{"compound": "VN", "space_group": "P-6m2", "system": "vacancy-mediated La diffusion, on the V sublattice, in a pair with one V vacancy", "method": "DFT-r2SCAN", "remark": "a structure wasn't relaxed in its final electronic state", "QTAIM (Bader) net atomic charge of La at the saddle point [e]": 1.51, "La magnetic moment at the saddle point [μ_B]": 0.01, "saddle-point relaxation volume [Å^3]": 17.4, "nearest lanthanum-nitrogen distance at the transition state [Å]": 2.21, "nearest lanthanum-vanadium distance at the transition state [Å]": 2.73}